Crystal  Symmetry  Functional  Result
Te2ZnZr  Amm2  r²SCAN  nearest-neighbour bond length d(Zn–Te) 2.79 Å; nearest-neighbour bond length d(Zn–Zr) 2.87 Å
AgIO6Rh  P-31c  r²SCAN  net magnetization 0.10 T; spin polarization at E_F -66 %
Na(C2H5O2N)(NO3)  Cc  r²SCAN  electric field gradient V_zz at Na -0.72 ×10²¹ V/m²; asymmetry parameter η of the Na EFG tensor 0.98; unsigned quadrupole coupling constant (QCC) of Na 1.80 MHz; max. NQR freq. (Na) 1.03 MHz
InKO6Te2  Pnma  r²SCAN  formation energy per atom -1.5 eV atom⁻¹